rev-vdW-DF2 on r2SCAN+rVV10 geometries run on a-SnO2, one N2 molecule, lowest-energy solute site in one amorphous cell, centred 1.88 Å from the nearest atom of the solute-free host, minimum solute–host separation r(N–O) = 2.39 Å (remark: not checked against measurements; a learned potential made the glass; for the intact gas, which may also react with the glass) finished: binding energy of the dissolved species in the host (free gas as zero, negative if bound) = 2.34 eV
HSE06 on r2SCAN geometries run on a-In–Ga–Zn–O with cation ratio In:Ga:Zn = 3:2:1, O atom (bonded to 1 In and 2 Ga; 2.98 Å from the defect) at interstitial H (charge -1; as a hydroxyl; nearest metals Ga at 2.6 Å, In at 2.7 Å, In at 2.8 Å, In at 3.0 Å and In at 3.4 Å) (remark: such values missed their lab check; a learned potential made the glass; it may ionize in a larger cell; metals trap two of the electrons, and in HSE06 such forms are almost never as stable as charge +1; the sign means little, as η is near 1) finished: electric quadrupole coupling constant C_Q of the O-17 nucleus = 4.16 MHz
r2SCAN ΔSCF on r2SCAN+rVV10 geometries run on clean RuAl(110), C atom (bonded to H and 2 C, and to Ru of the surface; one of 4 alike) of intact adsorbed CpH, surface coverage 1.00 nm⁻² (remark: not checked against measurements) finished: core-level C 1s binding-energy shift (relative to C bonded to H and 2 C in gaseous CpH, a mean over 4 such atoms, after adding the adsorbate-free surface's work function) = -1.73 eV, initial-state part of the C 1s shift (relative to C bonded to H and 2 C in gaseous CpH, a mean over 4 such atoms, after adding the adsorbate-free surface's work function) = 1.22 eV, final-state (screening) part of the C 1s shift (relative to C bonded to H and 2 C in gaseous CpH, a mean over 4 such atoms, after adding the adsorbate-free surface's work function) = -2.95 eV
r2SCAN molecular dynamics run on Mo(110)-(2×1)-O, 0.5 ML O in threefold hollow sites, one impact of a neutral 35 eV Ar atom, incidence angle 0° from the normal, aiming point displaced 0.1 Å from the centre of the widest gap between the outermost atoms, closest approach of the incident line 1.57 Å to Mo 0.1 Å down and 1.60 Å to Mo 0.1 Å down from the top, substrate temperature 0 K, depths taken below the uppermost host atom, with negative values above it (remark: one trajectory, not a mean) finished: projectile kinetic energy E_k at time 1 fs = 35.03 eV, projectile kinetic energy E_k at time 6 fs = 34.96 eV, projectile kinetic energy E_k at time 11 fs = 34.56 eV, projectile kinetic energy E_k at time 16 fs = 33.06 eV, projectile kinetic energy E_k at time 21.1 fs = 28.45 eV, projectile kinetic energy E_k at time 27.8 fs = 15.78 eV
r2SCAN run on cubic MgZn3Se4 (magnesium zinc selenide) (P-43m), Bi_Zn, ordered phase of the alloy finished: nearest-neighbour Bi–Se distance, charge state 0 = 2.80 Å, off-center displacement of Bi (charge state 0) = 0.67 Å
rev-vdW-DF2 run on reaction Ni(EtCp)2* → Ni(EtCp)* + (EtCp)* on Ni/Si-terminated NiSi(111) precovered with 2.6 H per nm², lateral cell area: 1.54 nm² (remark: this method missed its lab check on clean surfaces' barriers; DFT didn't follow the whole path; the clean surface's value is doubtful) finished: transition-state destabilization relative to the clean surface, both energies referenced to the gas (positive = less stable) = 1.00 eV
HSE06 run on monoclinic InGaZnO4 (IGZO) (P2/m), Al_Zn-Li_Zn associate, cation-ordered cell, M = 1 μB at charge +1, M = 0 μB at charge 0 (remark: from an extrapolated curve; such barriers missed their lab check, and real ones can be far lower) finished: nonradiative electron capture barrier in the Marcus approximation, charge state +1 before capture = 0.39 eV, hole capture barrier E_b (classical, CCD, initial charge state q = 0) = 0.24 eV, activation barrier for capture of a hole at charge 0, Marcus model = 0.22 eV
ωB97M-V/SMD//B3LYP-D4 run on the aqueous cleavage of the Si-N bond of Si(OSiH3)2(NH2)-NHSiH3 (a cluster model of silicon oxynitride) by two HF, 3 further explicit waters, etchant at 1 mol/L, its parts already together, associative path (remark: this method missed its lab check; probably overstates the barrier, as another protonated group would leave first; rough, as its top isn't a saddle; ωB97M-V's Si-N barriers are far below those from measured etch rates) finished: gas-phase electronic energy term in the Gibbs free energy barrier ΔG‡ at 25 °C = 47.6 kJ/mol, solvation part of ΔG_act (continuum model, T = 25 °C) = -19.2 kJ/mol, zero-point energy contribution to the Gibbs free energy of activation at 25 °C = -1.0 kJ/mol, thermal enthalpy correction to ΔG‡ (excluding ZPE) at 25 °C = -0.5 kJ/mol, entropy term (-TΔS) of the free energy barrier at 25 °C = -2.9 kJ/mol
r2SCAN run on amorphous gallium-zinc oxide (1:2 Ga:Zn), H atom (neighbours Zn at 1.60 Å (which has 3 O), Zn at 1.78 Å (2 O); nearest O at 2.85 and 2.91 Å) at an O vacancy holding two H (charge 0; as two H on metals; the missing O was bonded to 4 Zn; nearest metals Zn at 1.6 Å, Zn at 1.8 Å, Zn at 2.3 Å, Zn at 2.6 Å and Zn at 3.4 Å) (remark: such values missed their lab check, which had only other elements; a learned potential made the glass) finished: quadrupolar coupling C_Q(²H) = 0.063 MHz, electric field gradient asymmetry parameter = 0.36
r2SCAN run on O at the Σ11 (113)[1-10] symmetric tilt grain boundary of fcc Ag, areal solute density 1/0.70 nm⁻² (remark: this method missed its lab check) finished: E_seg,min (from a bulk Ag interstitial site, negative if bound) = -0.47 eV
a collision-limit estimate on ωB97M-V//PBE0-D3(BJ) run on gas-phase reaction Mo(CO)5(CNMe) → Mo(CO)5 + CNMe, CNMe: methyl isocyanide (remark: not checked against measurements) finished: log₁₀ of the upper-bound high-pressure-limit rate coefficient in s⁻¹ at 200 °C = -1.2, log₁₀ of the upper-bound high-pressure-limit rate coefficient in s⁻¹ at 300 °C = 2.1, log₁₀ of the upper-bound high-pressure-limit rate coefficient in s⁻¹ at 400 °C = 4.5
harmonic transition-state theory on RPBE//rev-vdW-DF2 run on the reaction Ru(dmbd)(CO)3* → Ru(CH3C(CH)C(CH2)CH3)(CO)3* + H* on Ru(0001) precovered with 7.5 CO per nm², 1.59 nm² cell, dmbd: 2,3-dimethylbutadiene (remark: the barrier may be too high, as the path starts above the reactants' lowest state; only an estimate, as no saddle converged; may be too fast, as any rise to the separated fragments isn't counted; the reactant is unbound in this method, so this means little) finished: log10 of the forward rate constant in s⁻¹ at 200 °C = -2.0, log10 of the forward rate constant in s⁻¹ at 300 °C = 0.8, log10 of the forward rate constant in s⁻¹ at 400 °C = 2.7
PBEsol on HSE06 geometries run on β-gallium(III) oxide (C2/m), C_O, -1 charge state, spin-1/2, at the O site with 3 Ga neighbors at an average distance of 1.87 Å, near-Cs symmetry finished: net spin magnetization summed over all C sites = 0.75 electrons, net spin magnetization summed over all Ga sites = 0.05 electrons, net spin magnetization summed over all O sites = 0.20 electrons
transition-state theory with Eckart tunneling on PW6B95-D3(BJ)//ωB97X-D3(BJ) run on the gas-phase abstraction Nb(CH3)3Cl2 + CH3 → Nb(CH2)(CH3)2Cl2 + CH4 (remark: not checked against measurements) finished: log10(k_∞/cm³ molecule⁻¹ s⁻¹) at 100 °C = -15.4, log10(k_∞/cm³ molecule⁻¹ s⁻¹) at 200 °C = -14.9, log10(k_∞/cm³ molecule⁻¹ s⁻¹) at 300 °C = -14.5, log10(k_∞/cm³ molecule⁻¹ s⁻¹) at 400 °C = -14.2
HISS run on OH-treated Ga dangling bond (N3 back-bonded) near the SiO2/Al0.25Ga0.75N interface on the polar faces, 0.6 Å inside Al0.25Ga0.75N from interface 1, where its (0001) metal face meets SiO2 (remark: one site in one model; a lower structure may be missing; the passivant also bonds to other atoms; the same calculation in HSE06 missed its lab check) finished: thermodynamic charge transition level ε(+2/0) referenced to the Al0.25Ga0.75N valence band maximum = 0.42 eV
r2SCAN+rVV10 run on a shorted capacitor of tetragonal (P4mm) PbZr0.5Ti0.5O3 (001) between Pd(001) electrodes, 17 cation planes thick, ending in PbO, ordered alloy, fcc Pd strained to fit the film, single domain (remark: the same calculation in HSE06 missed its lab check; an interface reacted) finished: n-type SBH (polarization away from the interface) = 1.78 eV, electron barrier height for polarization directed toward the interface = 2.02 eV, φ_Bp at the interface where P points from the electrode into the film = 1.02 eV, hole Schottky barrier height with polarization pointing toward the interface = 0.78 eV